zirconium niobium tin sulfide (Zr₂NbSnS₈) (space group P2/m, No. 10) was studied in rVV10, where its formation energy per atom equals -1.22 eV atom⁻¹.